β-Si3N4(0001) with a mixed termination of 6.0 NH2 nm⁻² and 6.0 NH nm⁻², etch step (*N)2(*NH)SiF + HF(g) + H2O(g) → (*N)2SiF2···*NH2 + H2O(g) (HF adding across the Si-N back bond (to *NH), with H2O as the proton's relay; biaxially strained by +4%), lateral cell size: 1.62 nm² / r²SCAN+rVV10 (remark: the saddle covers only part of the step; charges from the smooth valence density) / Bader charge of the reacting Si atom at the transition state: 3.12 e / Bader charge of the reacting N atom at the transition state: -1.89 e / Bader charge of the reacting F atom at the transition state: -0.82 e / Bader charge of the reacting O atom at the transition state: -1.28 e
α-cristobalite SiO2(101) surface with 4.9 Si-H groups per nm², reaction BuSH → SBu* + H* (by S-H scission, opening one of the surface's Si-O bonds; BuSH = butanethiol), 1.63 nm² periodic slab model / r²SCAN+rVV10 / Bader charge of the reacting Si atom at the transition state: 3.11 e / Bader charge of the reacting O atom at the transition state: -1.55 e / Bader charge of the reacting S atom at the transition state: -0.64 e / Bader charge of the reacting H atom at the transition state: 0.57 e